Calculated properties

Zr2AlSi2 (C2/c) by r2SCAN -> electron-phonon coupling parameter 0.392, electron mean free path λ (300 K) 6.234 nm
ordered Mg4.5Cd0.5In (P-3m1, no. 164) by MACE-MPA-0 (machine-learned potential) -> elastic stiffness coefficient c44 14.18 GPa, VRH Poisson's ratio 0.313, polycrystalline longitudinal sound velocity 4.071 km/s, polycrystalline transverse sound velocity 2.122 km/s, Debye characteristic temperature from elastic data 250.2 K
K2CaGeO4 (I-4, no. 82) by r2SCAN+D3(BJ) (remark: without LO-TO splitting) -> highest optical phonon frequency at Γ 754 cm⁻¹
Ba2SbNbO6 (C2/m, no. 12) by PBEsol -> enthalpy of formation -2.5 eV per atom
Cs2ZnO2 (I4/mmm, no. 139) by PBEsol -> frequency of the lowest Γ-point optical mode (negative values denote imaginary frequencies) 48.49 cm⁻¹, direction-averaged optical dielectric constant 3.214, isotropic average of the lattice thermal conductivity tensor at 300 K 0.982 W m-1 K-1, lattice contribution to the thermal conductivity normal to the c axis at 300 K 0.912 W m-1 K-1, κ_ph ∥ c at 300 K 1.123 W m-1 K-1, average κ_L at 300 K (isotopically pure) 0.983 W m-1 K-1
Mg2HgZnTe3Se (Pm) by r2SCAN+D3(BJ) (remark: doubtful: it includes the strain energy of another functional's geometry) -> enthalpy of formation -0.7 eV per atom
Rb4HClBr2 (P2/m, no. 10) by PBEsol (remark: doubtful) -> m_h* (harmonic average over directions) 4.032 mₑ
Sr2TiGaN (P4/mmm, no. 123) by optB88-vdW (remark: doubtful: it includes the strain energy of another functional's geometry) -> enthalpy of formation -0.7 eV per atom